Computed values

formula; system; theory; remark; core-level C 1s binding-energy shift (relative to C bonded to 3 H and N in gaseous Ti(NMe2)4, a mean over 8 such atoms, after adding the adsorbate-free surface's work function) [eV]
0.25 ML O(hcp)/Ru(0001)-(2×2); "C atom (in C2H6N; bonded to 3 H and N; C-N 1.47 Å) of the adsorbed product of the step Ti(NMe2)4 → Ti(NMe2)3* + NMe2*, adsorbed at a surface density of 0.99 × 10¹⁴ per cm²"; PBEsol ΔSCF on r²SCAN+rVV10 geometries; "not checked against measurements; the product may have lower forms"; -0.27